Calculated properties

When the lithium tantalum niobium oxide Li2TaNbO6 (#38) is calculated with PBEsol, the computed band gap is 3.43 eV.